compound; case; method; lowest Wiberg bond order from Cd to the ligand's phosphoryl O; highest Wiberg bond order from Cd to the ligand's phosphoryl O; lowest Wiberg bond order from Cd to water; highest Wiberg bond order from Cd to water
[Cd(H₂PO₄)₂(H₂O)₄](aq); "octahedral, singlet, ligand bound by 2 phosphoryl O, protonated at phosphoryl O ×4; ligand, in any protonation state: phosphate"; ωB97M-V/SMD//B3LYP-D4 with no outer waters; 0.10; 0.12; 0.10; 0.12